First-principles data

compound  symmetry  experimental value  theory  calculated minimum direct band gap [eV]
cubic WO₃  -  WO3 (P21/c): smallest direct gap = 3.5 eV (direct optical gap, photoelectrochemical)  GW (G0W0@PBEsol)  2.263
ordered Mg₀.₅Zn₀.₅Se  Cm, #8  -  PBE0@PBE  3.552